DFT results

HSE06 with spin–orbit coupling gives electrons in YNbO4 [P2/c] a (PF/τ)_max (300 K) of 11 ×10¹⁰ W/(m K² s), a (PF/τ)_max (600 K) of 20 ×10¹⁰ W/(m K² s) and a (PF/τ)_max (900 K) of 25 ×10¹⁰ W/(m K² s).
r²SCAN with spin–orbit coupling gives holes in CuGaSnSe4 [I-4] (remark: The undoped crystal's own electrons and holes change the coefficient by 10 μV/K or more up to 10¹⁹ per cm³ at 900 K, and the second set's often at heavier doping and lower temperature too. Those values hang on the gap, and on giving electrons and holes the same relaxation time. r2SCAN usually makes a gap too narrow. HSE06 gives these bands a gap of 1.31 eV) a (PF/τ)_max (300 K) of 15 ×10¹⁰ W/(m K² s), a (PF/τ)_max (600 K) of 45 ×10¹⁰ W/(m K² s) and a (PF/τ)_max (900 K) of 66 ×10¹⁰ W/(m K² s).